A (11-20) slab of Nb2V2CN3 (P3m1, No. 156) (5.8 Å slab) was studied in DFT (r2SCAN), where its total magnetic moment per atom equals 0.4 μ_B/atom.